[DFT (r2SCAN)] amorphous In-Zn-O with In:Zn = 1:2, In atom (neighbours O at 2.10, 2.16, 2.20 and 2.37 Å; nearest metal Zn at 2.94 Å; 1.84 Å from the defect) with the most spin in its sphere at an O vacancy (charge +1; the missing O was bonded to 2 In and 2 Zn; nearest metals In at 1.8 Å, Zn at 2.0 Å, In at 2.6 Å, Zn at 3.0 Å and Zn at 3.0 Å) (remark: a learned potential made the glass; this form is never the stable one in HSE06): integrated s spin density within the atom's PAW sphere = 0.087 electrons, atomic p spin population (PAW sphere) = 0.075 electrons, d component of the site-projected spin magnetisation (PAW sphere) = 0.008 electrons
[HSE06 on r2SCAN geometries] amorphous InGaZnO4 cooled from the melt at 270 K/ps, Ga atom (neighbours O at 1.87, 1.92, 1.98, 1.99 and 2.06 Å; nearest metal In at 3.00 Å; 4.92 Å from the defect) at an O vacancy (charge +1; the missing O was bonded to 1 In, 1 Ga and 2 Zn; nearest metals Ga at 1.8 Å, In at 2.1 Å, Zn at 2.3 Å, Zn at 2.5 Å and In at 3.6 Å) (remark: a learned potential made the glass; this form is never the stable one in HSE06): integrated s spin density within the atom's PAW sphere = 0.004 electrons, atomic p spin population (PAW sphere) = 0.004 electrons, d component of the site-projected spin magnetisation (PAW sphere) = 0.001 electrons